Computed values

Crystal  Space group  System  Method  Result
Ba$_2$Mg$_3$Ag  #166  neutral silver vacancy, 24 atoms per supercell  sX-LDA  electronic density of states near the Fermi level (within about 0.4 eV) 0.818 states/eV per atom
TiCo$_6$Al$_5$  #65  (0 1 0) face, 6.0 Å thick film  PBEsol  surface formation energy 2.34 J/m^2
CsGeSbBr$_6$  #149  -  PBEsol  lowest Γ-point phonon frequency excluding acoustic modes (imaginary reported as negative) 14.24 cm^-1
ZrTiSi  #129  (1 0 0) face, 3.8 Å thick film  BEEF-vdW  E$_{vac}$ − E$_F$ 3.84 eV